Mo2O3S3 [No. 12], under an applied pressure of 2.5 GPa
functional: PBEsol
a: 8.413 Å
lattice parameter b: 9.274 Å
c: 3.743 Å
D_calc: 3.822 g/cm³
mean nearest-neighbour distance: 2.041 Å
shortest O–X distance (X in the first shell): 1.865 Å

rock-salt ScN [No. 225], under an applied pressure of 20 GPa
functional: r2SCAN
a: 4.391 Å
D_calc: 4.625 g/cm³
mean nearest-neighbour distance: 2.196 Å
shortest N–X distance (X in the first shell): 2.196 Å
distance from N to its farthest first-shell neighbor: 2.196 Å
volumetric change: -7.698 %
experiment: ScN (cubic, Fm-3m) at ambient pressure: density = 4.21 g/cm³ (theoretical (fully dense) density); ScN (rocksalt, Fm-3m) at ambient pressure: a = 4.502 Å

body-centered cubic K, under an applied pressure of 1 GPa
functional: PBE
a: 4.953 Å
D_calc: 1.069 g/cm³
mean nearest-neighbour distance: 4.290 Å
shortest K–X distance (X in the first shell): 4.290 Å
distance from K to its farthest first-shell neighbor: 4.290 Å
volumetric change: -17.57 %
experiment: K (Im-3m) at ambient pressure: density = 860 kg/m³ (at STP); K (bcc, Im-3m): a = 5.225 Å (low temperature, samples possibly strained)

RuNi2Si6 [No. 164], (0001) in-plane biaxial strain of +1.6%
functional: PBEsol
a: 3.914 Å
c: 9.419 Å
D_calc: 5.141 g/cm³
mean nearest-neighbour distance: 2.356 Å
shortest Si–X distance (X in the first shell): 2.316 Å
distance from Si to its farthest first-shell neighbor: 2.828 Å